Calculated properties

compound & symmetry & case & method & remark & result \\
\hline
tetragonal Ti2CN & #141 & interstitial palladium diffusion, ordered alloy & r2SCAN & - & q_Bader(Pd) at the transition state -0.08 e; magnetic moment of Pd at the transition state 0 Bohr magnetons; transition-state relaxation volume 25.0 Å³; shortest Pd–N separation in the transition-state geometry 1.91 Å; shortest Pd–C separation in the transition-state geometry 1.94 Å; shortest Pd–Ti separation in the transition-state geometry 2.07 Å \\
α-Al2O3 (0001) surface after substituting 2 F for O at 5.1 per square nanometre, starting from the bare surface & - & recoil ejection of AlF from the surface, AlF with its bridging ligands kicked collectively along the outward normal, 2 Al–O + 2 Al–F + 1 F–Al bonds to the surface, Al depth 1.70 Å below the top atom, cell area 1.37 nm², 0 K & r2SCAN molecular dynamics & not checked against measurements & outward E_kin of AlF2 after escape (estimate for 16.07 eV recoil) 0.33 eV; outward E_kin of AlF2 after escape (estimate for 17.01 eV recoil) 1.45 eV; outward E_kin of AlF2 after escape (estimate for 18.25 eV recoil) 2.25 eV \\
a C dangling bond (backed by three Si) with As in place of the C near the interface of SiO2 on the polar faces of 4H-SiC & - & 0.9 Å into the 4H-SiC from interface 2, the C face, (000-1), of 4H-SiC against SiO2 & HSE06 & one site in one model; this method missed its lab check & isotropic HFCC (75As) of the atom with the largest spin population, charge state +1 22.4 MHz \\
bilayer of a-HfO2 on top of a-InGa3Zn2O8 & - & O atom (bonded to 3 Hf at 2.00 to 2.14 Å; 2.7 Å from the defect's centre; 5.0 Å into the amorphous HfO2 from the interface) at interstitial H (charge +1; 5.7 Å into the amorphous HfO2 from the interface) in a stack & HSE06 ΔSCF & atoms' shifts narrowly missed their lab check; one small model of the interface; includes a wider rearrangement of the stack & O 1s core-electron binding energy shift (ΔCEBE), zeroed at the interior average of the amorphous HfO2 film without the defect 0.22 eV \\
cubic Al3Sc (scandium trialuminide) & #221 & L12, (001)[100] shear, remaining stress components relaxed to zero & r2SCAN & - & ΔV/V0 at shear strain γ = 21% 4.4 % \\
Sb diffusion along the Σ5(210)[001] STGB in fcc Ir & - & - & r2SCAN & this method missed its lab check & excess energy of Sb on a substitutional site over the most favorable Sb configuration there 0.00 eV; energy difference between the substitutional Sb–vacancy pair on Ir sites and the most stable state of Sb there 0.20 eV; E(Sb interstitial or interstitialcy) − E(most stable Sb state there) 1.91 eV \\
wurtzite GaN & P63mc & B on Ga's site next to interstitial F, charge 0, spin 1/2, about Cs symmetry, nucleus: Ga with 4 N at 1.94 to 1.96 Å, 2.97 Å from the atom with the most spin, mean of 2 alike & PBEsol on HSE06 geometries & the isotropic part lacks core polarization & isotropic hyperfine parameter a(⁶⁹Ga) -1.39 MHz; dipolar hyperfine coupling T(⁶⁹Ga) (A∥ = A_iso + 2T) 0.70 MHz \\
surface-hydroxylated bixbyite-structured Y2O3(111) bearing 3.1 bridge-bonded OH per nm² & - & surface O atom (bonded to H and 3 Y; 0.6 Å below the adsorbate-free surface's top heavy atom) beside reacted HCOOH (split into CHO2 (on Y) and H (on O)), adsorbed at an areal density of 0.52/nm² & r2SCAN+rVV10 & other products may be lower & d(O–H) 0.96 Å; smallest bonded O–Y distance 2.35 Å; longest O–Y bond 2.48 Å \\
gallium zinc oxide (amorphous, 2 Ga per 1 Zn) & - & O atom (bonded to 1 Ga and 2 Zn; 2.82 Å from the defect) (the lower in coupling of 2 such) at an O vacancy holding two H (charge 0; as two H on metals; the missing O was bonded to 2 Ga and 1 Zn; nearest metals Ga at 2.0 Å, Zn at 2.0 Å, Ga at 2.3 Å, Ga at 3.2 Å and Ga at 3.2 Å) & r2SCAN & such values missed their lab check; a learned potential made the glass & electric quadrupole coupling constant C_Q of the O-17 nucleus 5.30 MHz; quadrupolar asymmetry parameter ηQ 0.22 \\
added Ag atom in a-Ru50Zr50 & - & starting positions at the largest voids, after relaxation, mean over sites & PBEsol on r2SCAN geometries & not checked against measurements; a learned potential made the glass & solution energy referenced to bulk Ag 0.34 eV; E_sol at the saddle point of the easiest hop, referenced to bulk Ag 1.46 eV \\
sulfur-doped InSb (F-43m) with a dopant concentration of 2.3×10²⁰ atoms/cm³ (1.56% of the antimony replaced) & - & dopants: neutral and periodic, lattice: undoped r2SCAN+rVV10, site symmetry: -43m & r2SCAN & not checked against measurements & average first-shell distance around sulfur 2.703 Å; shift of S away from its nominal lattice site 0.00 Å; average first-nearest-neighbor (1NN) distance at the host site prior to substitution 2.824 Å \\
α-antimony telluride & - & interstitial platinum atom (Pt_i) & r2SCAN+rVV10 & - & r_min(Pt–Te), charge state q = 0 2.55 Å \\